binary-encounter-Bethe (BEB) theory on G0W0 levels//ωB97X-D3(BJ) gives gaseous WHCl4 (name: tetrachlorohydridotungsten) (remark: not checked against measurements) a peak total electron-impact ionization cross section of 19.1 Å² and an electron energy at the peak of the ionization cross section of 68 eV.
binary-encounter-Bethe (BEB) theory on G0W0 levels//ωB97X-D3(BJ) gives gaseous Ga(C5Me5)Me2 (name: dimethyl(pentamethylcyclopentadienyl)gallium) (remark: this method missed its lab check) a peak total electron-impact ionization cross section of 37.3 Å².
binary-encounter-Bethe (BEB) theory on Hartree-Fock orbitals with an ωB97M-V threshold gives gaseous AlMe(OMe) (name: methoxo(methyl)aluminium) (remark: this method missed its lab check) a peak total electron-impact ionization cross section of 10.5 Å².
binary-encounter-Bethe (BEB) theory on G0W0 levels//ωB97X-D3(BJ) gives gaseous Zn(NEt2) (name: (diethylamido)zinc) (remark: this method missed its lab check) a peak total electron-impact ionization cross section of 17.5 Å².
binary-encounter-Bethe (BEB) theory on Hartree-Fock orbitals with an ωB97M-V threshold gives gaseous NBr3 (name: nitrogen tribromide) (remark: this method missed its lab check) a peak total electron-impact ionization cross section of 13.2 Å².
binary-encounter-Bethe (BEB) theory on Hartree-Fock orbitals with an ωB97M-V threshold predicts that gaseous SiCl(OMe)3 (name: chlorotrimethoxysilane) (remark: this method missed its lab check) has a peak total electron-impact ionization cross section of 17.8 Å².
binary-encounter-Bethe (BEB) theory on G0W0 levels//ωB97X-D3(BJ) gives gaseous SnCl(NMe2) (name: chloro(dimethylamido)tin) (remark: this method missed its lab check) a peak total electron-impact ionization cross section of 16.5 Å².
binary-encounter-Bethe (BEB) theory on G0W0 levels//ωB97X-D3(BJ) predicts that gaseous HfF(OH)2 (name: fluorodihydroxohafnium) (remark: not checked against measurements) has a peak total electron-impact ionization cross section of 10.0 Å² and an electron energy at the peak of the ionization cross section of 87 eV.
binary-encounter-Bethe (BEB) theory on Hartree-Fock orbitals with an ωB97M-V threshold gives gaseous GaMe3(NHMe2) (name: (dimethylamine)trimethylgallium) (remark: this method missed its lab check) a peak total electron-impact ionization cross section of 20.4 Å².
binary-encounter-Bethe (BEB) theory on G0W0 levels//ωB97X-D3(BJ) predicts that gaseous Hf(tBu)Cl3 (name: (tert-butyl)trichlorohafnium) (remark: not checked against measurements) has a peak total electron-impact ionization cross section of 26.0 Å² and an electron energy at the peak of the ionization cross section of 70 eV.
binary-encounter-Bethe (BEB) theory on Hartree-Fock orbitals with an ωB97M-V threshold predicts that gaseous P(NCO)3 (name: tris(isocyanato)phosphine) (remark: this method missed its lab check) has a peak total electron-impact ionization cross section of 14.0 Å².
binary-encounter-Bethe (BEB) theory on G0W0 levels//ωB97X-D3(BJ) gives gaseous W(CO)5(NH3) (name: amminepentacarbonyltungsten) (remark: not checked against measurements) a peak total electron-impact ionization cross section of 25.5 Å² and an electron energy at the peak of the ionization cross section of 82 eV.
binary-encounter-Bethe (BEB) theory on G0W0 levels//ωB97X-D3(BJ) predicts that gaseous CuCp(OH) (name: (cyclopentadienyl)(hydroxo)copper) (remark: not checked against measurements) has a peak total electron-impact ionization cross section of 16.6 Å² and an electron energy at the peak of the ionization cross section of 89 eV.
binary-encounter-Bethe (BEB) theory on G0W0 levels//ωB97X-D3(BJ) gives gaseous WF5(OEt) (name: ethoxopentafluorotungsten) (remark: not checked against measurements) a peak total electron-impact ionization cross section of 16.6 Å² and an electron energy at the peak of the ionization cross section of 103 eV.
binary-encounter-Bethe (BEB) theory on Hartree-Fock orbitals with an ωB97M-V threshold gives gaseous AlMe3(NHMe2) (name: (dimethylamine)trimethylaluminium) (remark: this method missed its lab check) a peak total electron-impact ionization cross section of 20.5 Å².
binary-encounter-Bethe (BEB) theory on Hartree-Fock orbitals with an ωB97M-V threshold gives gaseous SnMe3(NEt2) (name: (diethylamido)trimethyltin) (remark: this method missed its lab check) a peak total electron-impact ionization cross section of 25.8 Å².
binary-encounter-Bethe (BEB) theory on G0W0 levels//ωB97X-D3(BJ) predicts that gaseous InBr3(thf) (name: tribromo(tetrahydrofuran)indium) (remark: this method missed its lab check) has a peak total electron-impact ionization cross section of 28.7 Å².
binary-encounter-Bethe (BEB) theory on Hartree-Fock orbitals with an ωB97M-V threshold gives gaseous SiMe2(OH) (name: hydroxodimethylsilicon) (remark: this method missed its lab check) a peak total electron-impact ionization cross section of 10.8 Å².
binary-encounter-Bethe (BEB) theory on G0W0 levels//ωB97X-D3(BJ) gives gaseous Ta(vinyl)Cl4 (name: tetrachloro(vinyl)tantalum) (remark: not checked against measurements) a peak total electron-impact ionization cross section of 23.3 Å² and an electron energy at the peak of the ionization cross section of 69 eV.
binary-encounter-Bethe (BEB) theory on G0W0 levels//ωB97X-D3(BJ) predicts that gaseous GaMe2(OH2) (name: aquadimethylgallium) (remark: this method missed its lab check) has a peak total electron-impact ionization cross section of 13.2 Å².
binary-encounter-Bethe (BEB) theory on Hartree-Fock orbitals with an ωB97M-V threshold predicts that gaseous ZnMe(CH2tBu) (name: methyl(neopentyl)zinc) (remark: this method missed its lab check) has a peak total electron-impact ionization cross section of 19.2 Å².
binary-encounter-Bethe (BEB) theory on G0W0 levels//ωB97X-D3(BJ) predicts that gaseous Hf(MeCp)2Me (name: methylbis(methylcyclopentadienyl)hafnium) (remark: not checked against measurements) has a peak total electron-impact ionization cross section of 40.0 Å² and an electron energy at the peak of the ionization cross section of 68 eV.
binary-encounter-Bethe (BEB) theory on G0W0 levels//ωB97X-D3(BJ) predicts that gaseous Ti(NHtBu)(OMe)3 (name: (tert-butylamido)trimethoxotitanium) (remark: not checked against measurements) has a peak total electron-impact ionization cross section of 33.3 Å² and an electron energy at the peak of the ionization cross section of 78 eV.
binary-encounter-Bethe (BEB) theory on Hartree-Fock orbitals with an ωB97M-V threshold gives gaseous SiMe2(iBu) (name: isobutyldimethylsilicon) (remark: this method missed its lab check) a peak total electron-impact ionization cross section of 20.1 Å².